Computed values

| crystal | space group | system | method | remark | result | observed |
|---|---|---|---|---|---|---|
| ilmenite-type ZnSiO₃ | - | pressurized to 5 GPa | DFT-r2SCAN | - | ΔV/V -2.209 % | - |
| tetragonal ZnCoRhTa | I4̄m2 | pressurized to 5 GPa | DFT-r2SCAN | - | electronic density of states near the Fermi level (within about 0.2 eV) 0.331 states/eV per atom; Fermi velocity averaged over the Fermi surface 5.627 10⁵ m/s | - |
| monoclinic KClF₂ | C2/m | - | PET-MAD-S 1.6+D3(BJ) (machine-learned potential) | doubtful: it relaxed to a cell whose proportions differ from the given one's by over 8%; without LO-TO splitting | maximum zone-center phonon frequency (no LO-TO splitting) 464 cm-1 | - |
| SrMgAgSn2 | I-4m2 | - | DFT-HSE06 | without LO-TO splitting | maximum zone-center phonon frequency (no LO-TO splitting) 233 cm-1 | - |
| trigonal Zn₆S₄SeTe | P3m1 | - | r²SCAN+D4 | - | mh* (harmonic average over directions) 0.325 m₀ | - |
| L12 SnNi₃ | Pm3̄m | biaxial ε∥ = +3%, (001) plane | DFT-PBEsol | without LO-TO splitting | maximum zone-center phonon frequency (no LO-TO splitting) 255 cm-1 | - |
| tetragonal Al₇Ru | P4/mmm | - | PET-OMat-S (machine-learned potential) | - | Voigt–Reuss–Hill shear modulus 29.18 GPa; Hill-averaged Young's modulus 79.93 GPa; stiffness matrix element C11 164.9 GPa; stiffness matrix element C12 87.87 GPa; stiffness matrix element C13 63.02 GPa; stiffness matrix element C33 164.7 GPa | - |
| HfNbMo3 | R3m | on the lattice of TaNbMo3 | DFT-HSE06 | - | electronic density of states near the Fermi level (within about 0.2 eV) 0.502 states/eV per atom | - |
| trigonal Mo₂N | P3̄1m | - | PET-OMat-S (machine-learned potential) | - | lowest optical-branch frequency at the BZ center (negative for an imaginary mode) 118.9 cm-1 | - |
| orthorhombic Be₂Na₂AsP | Imma | - | MACE-MPA-0 (machine-learned potential) | - | shear sound speed (polycrystalline) 3.328 km/s; Debye temperature from elastic constants 429.7 K | - |
| Cd4SeS3 | Amm2 | - | WC | doubtful: it includes the strain energy of another functional's geometry | mixing energy relative to CdS and CdSe in the P42/mnm structure 4.615 meV/atom | - |
| tetragonal K₂TeBr₄I₂ | I4/m | +3% (001) biaxial strain, out-of-plane dimension fixed | DFT-r2SCAN | - | static εr 10.0 | - |
| tetragonal TaYO₄ | I4₁/amd | - | PET-OMAD-S (machine-learned potential) | - | B0 134 GPa | - |
| orthorhombic Ba₃SiO | Imma | pressurized to 1.5 GPa | r²SCANh | - | theoretical Eg (direct) 0.502 eV | - |
| orthorhombic V₂TiC₂ | Immm | - | optB86b-vdW | - | electronic density of states near the Fermi level (within about 0.2 eV) 0.415 states/eV per atom | - |
| Cs4SiGeS6 | Cm | - | DFT (LDA) | - | volume 30.7 Å^3/atom | - |
| trigonal YLaLiC₃O₉F | P3m1 | - | vdW-DF2 | - | CBM effective mass 3.25 m₀ | - |
| rhombohedral Al₄InSb₃As₂ | R3m | - | SevenNet-0 (machine-learned potential) | - | Voigt–Reuss–Hill shear modulus 19.51 GPa; Hill-averaged Young's modulus 51.74 GPa; stiffness matrix element C11 77.31 GPa; stiffness matrix element C12 36.61 GPa; stiffness matrix element C13 34.44 GPa; stiffness matrix element C33 81.44 GPa | - |
| trigonal ZnCdSeTe | P3m1 | biaxial ε∥ = -3%, (0001) plane | DFT (LDA) | - | strain energy Es 14.55 meV/atom; average in-plane stress (σxx + σyy)/2 (tensile > 0) -2.861 GPa | - |
| L12-ordered CoNi₃ | - | +2.4% (001) biaxial strain, out-of-plane dimension fixed | DFT-HSE06 | doubtful: the cells may be in different spin or electronic states, so their differences needn't come from the stated change | net magnetization 1.21 μ_B/atom | unstrained Co0.25Ni0.75 (alloy, Fm-3m): saturation moment per atom 0.89 μB |
| cubic MgSr₂Ba | Fm3̄m | - | PET-OMat-S (machine-learned potential) | - | formation enthalpy 0.06 eV atom⁻¹ | - |
| triclinic Zn₂SiGePAs₃ | P1 | - | DFT-r2SCAN | - | density ρ 4.748 g/cm3; avg. NN distance rNN 2.339 Å; length of lattice vector a 5.572 Å; unit-cell parameter b 5.591 Å; lattice constant c 6.730 Å; average distance from Si to its 4 nearest neighbors 2.340 Å | - |
| tetragonal Ag₂MgGeS₄ | I4̄ | - | PET-MAD-S 1.6 (machine-learned potential) | - | volume 22.4 Å^3/atom | - |
| cubic AuYBa₂O₆ | Fm3̄m | - | HISS | - | theoretical energy band gap 4.25 eV | - |
| Zn8Se5Te3 | P3m1 | - | DFT (LDA) | doubtful: the gap is so narrow that the bands may be inverted | mh* (harmonic average over directions) 0.225 m₀ | - |
| NaAg4I5 | I4/mmm | - | DFT-PBEsol | - | Voigt–Reuss–Hill shear modulus 12.61 GPa; Hill-averaged Young's modulus 34.11 GPa; stiffness matrix element C11 53.52 GPa; stiffness matrix element C12 33.21 GPa; stiffness matrix element C13 26.78 GPa | - |
| tetragonal Cu₂AgSbS₄ | I4̄2m | - | DFT (LDA) | without LO-TO splitting | maximum zone-center phonon frequency (no LO-TO splitting) 317 cm-1 | - |
| cubic Ni₂HfMg | Fm3̄m | - | DFT-PBEsol | - | lowest optical-branch frequency at the BZ center (negative for an imaginary mode) 136.7 cm-1 | - |
| rhombohedral ReCaF₆ | R3̄m | constrained to the SrReF₆ lattice | DFT-r2SCAN | - | avg. NN distance rNN 2.027 Å; average distance from the Ca site to its 6 nearest neighbors 2.360 Å | - |
| Na2TlNbO4 | I-42m | -3% biaxial strain in the (001) plane | DFT-r2SCAN | - | length of lattice vector a 5.709 Å; lattice constant c 8.132 Å; density ρ 5.104 g/cm3; avg. NN distance rNN 2.074 Å; shortest center-to-vertex distance in the Na coordination polyhedron 2.293 Å; d_max from Na to its first coordination shell 2.293 Å | - |
| BaMg2SeS2 | Immm | - | DFT-r2SCAN | - | static εr 14.4 | - |
| HfTi4S4Se6 | P3m1 | - | r²SCAN+rVV10 | - | theoretical energy band gap 0.00 eV | - |